Compound, Space group, System, Functional, Remark, Result
AgNCO, P21/m, "Ta substituting for Ag, 1 in 8", rVV10, -, net spin moment of the cell 2 μB; largest spin moment on one atom 0.603 μB
BaHfS3, Cmmm, "Nb_Hf, 1 in 6", PBEsol, doubtful, net spin moment of the cell 0.341 μB; largest spin moment on one atom 0.126 μB
HfSnS2Se2, C2/m, "Sb_Sn (next to 4 S and 2 Se), 1 in 4", vdW-DF-cx, doubtful, net spin moment of the cell 0.194 μB; largest spin moment on one atom 0.028 μB
titanite-type CaGe2O5, C2/c, "substitutional vanadium on the Ge site (6-fold site), 1 in 8", LDA, -, net spin moment of the cell 1 μB; largest spin moment on one atom 1.060 μB
RbAuCl4, C2/c, "Cd substituting for Au, 1 in 6", r2SCAN+rVV10, -, net spin moment of the cell 1 μB; largest spin moment on one atom 0.191 μB
Li3NbO4, I-43m, "As substituting for O (next to 5 Li and 1 Nb), 1 in 16", BLYP, -, net spin moment of the cell 1 μB; largest spin moment on one atom 0.588 μB
rock-salt BaO, Fm-3m, "Ce_Ba, 25% Ce", PBEsol, "doubtful: the moment doesn't fit the electron count, so bands are partly filled on this k-mesh", net spin moment of the cell 1.585 μB; largest spin moment on one atom 0.996 μB
Cs3MgH5, I4/mcm, "Bi_Mg, 1 in 4", LDA, -, net spin moment of the cell 1 μB; largest spin moment on one atom 0.321 μB
calcium titanate-type MgAl2O4, -, "Mo_Al, 1 in 12", SCAN+rVV10, -, net spin moment of the cell 3.001 μB; largest spin moment on one atom 2.422 μB
CaCu5-type SrPt5, -, "Co_Pt (6-fold site), 1 in 30", r²SCAN, doubtful, net spin moment of the cell 2.069 μB
CsNa2SbSe4, I-42m, "As_Se, 1 in 16", SCAN, -, net spin moment of the cell 1 μB; largest spin moment on one atom 0.364 μB
baddeleyite TiO2, -, "Mg_Ti, 1 in 8", EV93, "doubtful: the moment doesn't fit the electron count, so bands are partly filled on this k-mesh", net spin moment of the cell 1.29 μB; largest spin moment on one atom 0.524 μB
TaTe4, C2/c, "Mn_Ta, 1 in 6", MS-PBEl, "doubtful: the moment doesn't fit the electron count, so bands are partly filled on this k-mesh", net spin moment of the cell 3.745 μB; largest spin moment on one atom 3.808 μB
YVO4, I41/amd, "Ge_O, 1 in 24", EV93, -, net spin moment of the cell 1.999 μB; largest spin moment on one atom 0.861 μB
ilmenite-type ZnTiO3, -, "Rh_Ti, 1 in 8", r²SCAN, -, net spin moment of the cell 1 μB; largest spin moment on one atom 0.631 μB
CrSiTe3, R-3, "Ge_Si, 1 in 6", LDA, -, net spin moment of the cell 18 μB; largest spin moment on one atom 3.519 μB
Cr2TiO4, C2/c, "neutral Ti-on-Cr antisite, 28-atom cell", r²SCAN, -, net spin moment of the cell 2 μB; largest spin moment on one atom 3.096 μB
Mn2GeI6, -, "neutral Mn vacancy in a sheet, 36-atom cell", r²SCAN, not the ground state, net spin moment of the cell 33 μB; largest spin moment on one atom 4.622 μB
SrBiAsO5, P-1, "V_As^{×}, 32-atom cell", r2SCAN+D3(BJ), -, net spin moment of the cell 1 μB; largest spin moment on one atom 0.320 μB
Cd4Hg4S5Te3, Pm, "As_Te (site 1 of 3), 1 in 6", LDA, "doubtful: the moment doesn't fit the electron count, so bands are partly filled on this k-mesh", net spin moment of the cell 0.660 μB; largest spin moment on one atom 0.213 μB
BeZn3Te4, P3m1, "B_Be, 1 in 4", HSE06, doubtful, net spin moment of the cell 0.500 μB; largest spin moment on one atom 0.120 μB
cubic perovskite BaZrO3, -, "Hf_Ba, 1 in 8", rev-vdW-DF2, "doubtful: the moment doesn't fit the electron count, so bands are partly filled on this k-mesh", net spin moment of the cell 1.046 μB; largest spin moment on one atom 0.457 μB
Mn2InTaO6, R3, "F_O (site 1 of 2), 1 in 24", PBEsol, doubtful, net spin moment of the cell 0.381 μB; largest spin moment on one atom 4.115 μB
InGa2AlP4, Amm2, "neutral P-on-Ga antisite (site 1 of 2), 32-atom cell", PBEsol+D3(BJ), doubtful, net spin moment of the cell 0.211 μB; largest spin moment on one atom 0.034 μB
ilmenite NiTiO3, R-3, "As substituting for Ni, 1 in 8", r²SCAN, not the ground state, net spin moment of the cell 13 μB; largest spin moment on one atom 1.633 μB
LiMnPO4, Cmcm, "Fe_Mn, 1 in 4", PBEsol, not the ground state, net spin moment of the cell 19 μB; largest spin moment on one atom 4.260 μB
Li3TaO4, P2/c, "V_Li^{×} (site 4 of 6), 48-atom cell", r²SCAN, -, net spin moment of the cell 1 μB; largest spin moment on one atom 0.385 μB
wurtzite-derived Zn2PN3, -, "Se_N (next to 1 P), 1 in 18", PBEsol, -, net spin moment of the cell 0.926 μB; largest spin moment on one atom 0.108 μB
CoS2O6F2, P-3, "V_F^{×}, 33-atom cell", r²SCAN, -, net spin moment of the cell 10 μB; largest spin moment on one atom 2.704 μB
Sn2GeS2Se4, -, "Bi substituting for Sn in a sheet, 7.14% Bi", PBEsol+D3(BJ), -, net spin moment of the cell 1 μB; largest spin moment on one atom 0.143 μB
TiCo2Al2, I4/mmm, "H_i^{×}, 25-atom cell", HSE06, doubtful, net spin moment of the cell 16.74 μB
LiMnPO5, P-1, "V_Mn^{×} (site 2 of 2), 32-atom cell", PBEsol, -, net spin moment of the cell 1 μB; largest spin moment on one atom 2.270 μB